With r2SCAN meta-GGA, we obtain for Sn3TaS6Se2 (space group #6) (remark: doubtful: it includes the strain energy of another functional's geometry) a ΔE_f of -0.62 eV per atom.
With PET-MAD-S 1.6 (machine-learned potential), we obtain for Sn5GeN8 (space group R-3m) a ΔE_f of 0.07 eV per atom.
With HSE06 hybrid DFT, we obtain for Y3Se2 (space group #167) (remark: doubtful: it includes the strain energy of another functional's geometry) a ΔE_f of -1.51 eV per atom.
Calculations on Zn2Co3Nb2 (space group #166) with HSE06 hybrid DFT (remark: doubtful: it includes the strain energy of another functional's geometry) yield a ΔE_f of 0.02 eV per atom.